Computed values

r2SCAN+rVV10 gives an isolated slab with 8 metal-atom layers built from bulk P21/c ZrO2 in the (110) orientation (2×1 cell, bare) (remark: not checked against measurements) a mean bond length in cation layer 1 (counted from the surface, mean of both faces) of 2.079 Å, a mean bond length in cation layer 2 (counted from the surface, mean of both faces) of 2.137 Å, a mean bond length in cation layer 3 (counted from the surface, mean of both faces) of 2.134 Å and a mean bond length in cation layer 4 (counted from the surface, mean of both faces) of 2.139 Å.